Computed values

Compound	Symmetry	System	measured	Functional	EA [eV]
monoclinic hafnium oxide(110) surface	-	3.6 Å thick film	HfO2 (phase not stated): electron affinity 2.5 eV	GGA-PBEsol	2.59
PbSnSSe	R-3m	(10-10) surface, 3.6 Å film	-	GGA-PBEsol	3.90
AlAuS2(001) surface	C2/c	14.6 Å thick film	-	rev-vdW-DF2	4.30
KCuO2	-	(100) film, about 9 Å thick, with Na for the outermost K	-	r²SCAN	4.12